compound & symmetry & case & method & remark & result \\
\hline
ZrO2 & C2/m & Y substituting for Zr (site 2 of 2), 25% Y & PBE & - & net spin moment of the cell 1 μB; largest spin moment on one atom 0.226 μB \\
scandium aluminate & R32, #155 & Pb replacing Al (PbAl), substituted fraction x = 1/8 & PBEsol & - & net spin moment of the cell 1 μB; largest spin moment on one atom 0.143 μB \\
InSc2N3 & P3m1, #156 & O replacing N (ON) (next to 4 Sc), 8.33% O doping & vdW-DF & doubtful: the moment doesn't fit the electron count, so bands are partly filled on this k-mesh & net spin moment of the cell 0.778 μB; largest spin moment on one atom 0.133 μB \\
Cd2SSe & P1, #1 & P replacing S (PS) (site 1 of 3), substituted fraction x = 1/6 & vdW-DF & doubtful & net spin moment of the cell 0.418 μB; largest spin moment on one atom 0.152 μB \\
sodium bismuth titanate & C2/m, #12 & F replacing O (FO) (3-fold site), substituted fraction x = 1/18 & revPBE & - & net spin moment of the cell 1 μB; largest spin moment on one atom 0.112 μB \\
Ga5Al3As8 & P3m1, #156 & neutral Ga vacancy (VGa) (site 4 of 5), 48-atom simulation cell & r2SCAN & doubtful: the moment doesn't fit the electron count, so bands are partly filled on this k-mesh & net spin moment of the cell 1.333 μB; largest spin moment on one atom 0.172 μB \\
ScInN2 & P3m1, #156 & C replacing N (CN) (next to 3 In and 1 Sc), (0001)-oriented, in-plane biaxial strain of +3.6%, 1 of 18 sites doped & PBE & - & net spin moment of the cell 1 μB; largest spin moment on one atom 0.423 μB \\
CdHg6Se2Te5 & R3m, #160 & Sb replacing Te (SbTe) (site 5 of 5), 6.67% Sb doping & PBE & doubtful & net spin moment of the cell 0.473 μB; largest spin moment on one atom 0.038 μB \\
BN & - & neutral N vacancy in a sheet, under +1.6% of biaxial strain in its plane, 32-atom cell & optB88-vdW & - & net spin moment of the cell 1 μB; largest spin moment on one atom 0.231 μB \\
Zr2N2O & P21/m & neutral Zr vacancy (4-fold site), 40-atom cell & r2SCAN+rVV10 & doubtful: the moment doesn't fit the electron count, so bands are partly filled on this k-mesh & net spin moment of the cell 3.333 μB; largest spin moment on one atom 0.682 μB \\
GaAlAs2 & Cm, #8 & neutral Ga vacancy (VGa) (site 2 of 3), 36-atom simulation cell & PBEsol+D3(BJ) & - & net spin moment of the cell 0.998 μB; largest spin moment on one atom 0.279 μB \\
β-silicon nitride & - & neutral N vacancy (VN) (site 2 of 2), 28-atom simulation cell & PBE & - & net spin moment of the cell 0.999 μB; largest spin moment on one atom 0.103 μB \\
alpha-lithium aluminate & R-3m, #166 & Pb replacing Al (PbAl), in-plane biaxial strain of +1%, (0001) orientation (pseudocubic {111}), 1-in-13 substitution & vdW-DF-C09 & - & net spin moment of the cell 1 μB; largest spin moment on one atom 0.249 μB \\
corundum-type thallium(III) oxide & - & neutral Tl vacancy (VTl), 30-atom simulation cell & revPBE & doubtful: the moment doesn't fit the electron count, so bands are partly filled on this k-mesh & net spin moment of the cell 3.125 μB; largest spin moment on one atom 0.582 μB \\
Hf2ZrS5Se & P3m1, #156 & Cl replacing Se (ClSe), substituted fraction x = 1/4 & LDA & doubtful & net spin moment of the cell 0.044 μB; largest spin moment on one atom 0.005 μB \\
BeGeS3 & R3m & Bi substituting for Ge, 1 in 7 & PBE+D3(BJ) & doubtful: the moment doesn't fit the electron count, so bands are partly filled on this k-mesh & net spin moment of the cell 0.553 μB; largest spin moment on one atom 0.043 μB \\
GaAl5N6 & Cm, #8 & neutral N vacancy (VN) (site 3 of 6), 36-atom simulation cell & LDA & doubtful: the moment doesn't fit the electron count, so bands are partly filled on this k-mesh & net spin moment of the cell 0.760 μB; largest spin moment on one atom 0.038 μB \\
Ba2MnMoO6 & I4/mmm, #139 & neutral Mo self-interstitial (Mo_{i}), 30-atom simulation cell & PBE & doubtful: the moment doesn't fit the electron count, so bands are partly filled on this k-mesh & net spin moment of the cell 12.77 μB; largest spin moment on one atom 4.237 μB \\
CdMnS2 & R3m, #160 & In replacing Mn (InMn), 25% In doping & PBEsol+U & doubtful: the moment doesn't fit the electron count, so bands are partly filled on this k-mesh & net spin moment of the cell 14.49 μB; largest spin moment on one atom 4.417 μB \\
ferroelectric lithium niobate & - & neutral Li vacancy (VLi), 40-atom simulation cell & mBJ & - & net spin moment of the cell 1 μB; largest spin moment on one atom 0.222 μB \\
CoNi3Al4 & Im-3m, #229 & neutral Ni-on-Al antisite defect (NiAl), 32-atom simulation cell & r2SCAN & doubtful & net spin moment of the cell 6.117 μB \\
CoNiSi4 & P4/mmm, #123 & neutral Co-on-Si antisite defect (CoSi), 24-atom simulation cell & PBEsol & doubtful & net spin moment of the cell 1.787 μB \\
gallium selenide & - & Br replacing Se (BrSe) in a sheet, substituted fraction x = 1/18 & r2SCAN & doubtful & net spin moment of the cell 0.500 μB; largest spin moment on one atom 0.016 μB \\
NaLaZr2O6 & Imm2, #44 & neutral La vacancy (VLa), 40-atom simulation cell & PBEsol & - & net spin moment of the cell 3 μB; largest spin moment on one atom 0.223 μB \\